Within HSE06, Cd₃ZnS₄ [R3m] is found to have a volume of 24 Å³/atom. The point defect V_Nb× (next to 8 Nb) in Nb₃Mo [P4/mmm] (32-atom cell, Mo-rich) was studied in HSE06 (remark: doubtful: it includes the strain energy of another functional's geometry), where its defect formation energy equals 2.6 eV. Within LDA, CoPt [I4₁/amd] is found to have a density of states within about 0.2 eV of the Fermi level of 1.248 states/eV per atom, a mean Fermi velocity of 3.037 10⁵ m/s, a spin polarisation near the Fermi level of -45.12 % and a largest spin moment on one atom of 1.693 μB. Measurements on CoPt (CuAuI type, P4/mmm) find an ordered moment of 1.6 μB (for Co, ordered). The point defect Cl_S (next to 1 Hg and 3 Zn) in Cd₂HgZn₃S₆ [P3m1] (1 in 18) was studied in r2SCAN (remark: doubtful), where its substitution energy equals 1.0 eV. Within PBEsol, Nb2IrPdSi2 [Pmc21] is found to have a volume of 15 Å³/atom. Within HSE06, HfSc₂Pt₂Ag₃ [Amm2] is found to have an energy of formation of -0.7 eV/atom. Within r2SCAN+rVV10, a vanadium dopant on a Hf site in HfFe₄Al [F4̄3m] (1 in 4) (remark: doubtful) is found to have a substitution energy of 0.5 eV. an AgSbTe₂(010) slab [C2/m] (8.6 Å film) was studied in PBEsol, where its electron affinity equals 4.0 eV. ZrNbCAs [P3̄m1] was studied in r2SCAN, where its energy of formation equals -1.0 eV/atom. A freestanding sheet of TiMoSe₄ [C2/m] (2 layers) was studied in optB86b-vdW, where its density of states within about 0.2 eV of the Fermi level equals 0.626 states/eV per atom. MgCd₂ZnTeS₃ [Cm] was studied in HSE03 (remark: doubtful: it includes the strain energy of another functional's geometry), where its energy of mixing from MgCd2ZnTe4 and MgCd2ZnS4 in the P-42m structure equals 39.77 meV/atom. Ta substituting for Zn in ZnSnSb2 [I-42d] (1 in 8) was studied in AK13 (remark: doubtful), where its net spin moment of the cell equals 2.986 μB. A neutral O interstitial in Pd8Ga2Ge [Immm] (33-atom cell, from the pure elements) was studied in HSE06 (remark: doubtful: it includes the strain energy of another functional's geometry), where its defect formation energy equals 0.1 eV. Sb substituting for P (site 1 of 2) in MgP2 [P43212] (1 in 32) was studied in r2SCAN, where its lattice constant a equals 5.339 Å, its lattice constant c equals 19.69 Å, its mean distance from the doped site to its 2 nearest neighbours equals 2.489 Å and its change in volume per atom equals 1.335 %. The point defect V_Cl× in In₄ClI₃ [Cmmm] (32-atom cell) was studied in HSE06 (remark: doubtful: the cell's symmetry or starting geometry may have kept it from a lower structure), where its computed widest gap near the Fermi level equals 1.410 eV and its computed gap between filled and empty levels equals 0.000 eV. Within GLLB-SC, HfPt₂S₂Se₄ [C2/m] is found to have a hole mass (harmonic mean over directions) of 0.699 m_e.